First-principles data

Formula  Case  Method  Remark  Result
Sr4Ti3O10 in the Ruddlesden-Popper structure  (001) film clamped to the lattice of SrRuO3, space group I4/mmm, the ideal Ruddlesden-Popper cell's axes a ≤ b  r2SCAN+rVV10  this method missed its lab check; functionals disagree on whether it's polar; r2SCAN+rVV10 missed a lab check of how strain shifts anatase's soft mode  soft-mode frequency (E ∥ a) 42 cm-1; wavenumber of the soft transverse optical phonon polarised along b 42 cm-1; soft TO mode frequency for E ∥ c 181 cm-1; soft-mode fraction of the ionic dielectric constant along a 0.49; relative weight of the soft mode in the phonon part of the permittivity (E ∥ b) 0.49; c-axis soft-mode contribution normalized to the c-axis ionic dielectric constant 0.29
tetragonal (P42/nmc) Hf0.5Zr0.5O2 with Zn on 3.12% of the cation sites and compensating vacancies on 1.56% of the O sites  clamped to the polar phase's (001) plane at -2% biaxial strain, in its own lowest orientation, one quasi-random Zr16Hf15ZnO63 cell  r²SCAN  not checked against measurements; the tetragonal cell is distorted, and is tetragonal only on average  calculated VBM–CBM gap (counting any defect levels) 4.49 eV